First-principles data

## tetragonal Rb2CuCl3 [I4/mmm]
MACE-MPA-0 (machine-learned potential) results
remark: without LO-TO splitting
maximum zone-center phonon frequency (no LO-TO splitting): 279 1/cm

## tetragonal Ta5Ti3 [P4/mmm]
PBEsol results
V/N: 17.2 Å3/atom

## orthorhombic Cs3AuGe4 [Pmmn], uniaxial [010] strain of -0.5%
r²SCAN results
distance from Ge to its farthest first-shell neighbor: 2.737 Å
average transverse strain: 0.100 %

## tetragonal Re6IrCo [P4/mmm]
MACE-MPA-0 (machine-learned potential) results
formation energy: -0.02 eV atom⁻¹

## rhombohedral ordered Si0.5Ge0.5 [R3m]
Tersoff (force field) results
energy per atom referenced to the P4322 atomic arrangement: 0.362 meV per atom

## cubic Ti6In2O [Fm-3m]
SevenNet-0 (machine-learned potential) results
formation energy: -0.73 eV atom⁻¹

## tetragonal SnCdTeSe [P4/mmm], under 2 GPa pressure
OFR2 results
density of states within about 0.2 eV of the Fermi energy: 0.167 states/eV per atom
mean carrier speed at the Fermi energy: 7.844 10⁵ m/s

## trigonal Zr3Se2Te4 [P-3m1]
rVV10 results
C33: 43.37 GPa
C44: 13.45 GPa
polycrystalline Poisson's ratio ν (Hill average): 0.236